Computed values

Q: What does r2SCAN+rVV10 give for C6H10Cl2CuN14 [P21/c]?
A: The electron band mass is 6.70 m₀.